First-principles data

Task: estimate the r2SCAN+rVV10 result for Ni2GaO4 [I41/amd].
Answer: DOS within ~0.4 eV of E_F 0.400 states/eV per atom, spin polarization near E_F 95.42 % and largest local magnetic moment (spin contribution) 1.353 μ_B